| compound | space group | functional | shear modulus (Hill average) [GPa] | Young's modulus (Hill average) [GPa] | elastic constant C11 [GPa] | elastic constant C12 [GPa] | elastic constant C13 [GPa] | elastic constant C33 [GPa] |
|---|---|---|---|---|---|---|---|---|
| ordered Hg0.5Cd0.5Te | #186 | PBEsol | 13.54 | 36.63 | 60.89 | 35.29 | 27.99 | 68.69 |